Calculated properties

- tetragonal Mn3Pt (space group P-4m2): r2SCAN meta-GGA largest atomic magnetic moment 3.86 Bohr magnetons, magnetic polarization J 0.00 T, unsigned degree of spin polarisation at EF 0.00 %, energy change from FM to the most stable non-FM ordering -234 meV per magnetic atom [measured: Mn3Pt (phase not stated): ordered moment = 3 μB (for Mn, triangular structure, neutron diffraction)]
- rhombohedral ZnHfF6 (space group R-3): r²SCAN+rVV10 shear modulus G 27 GPa, Young's modulus 61 GPa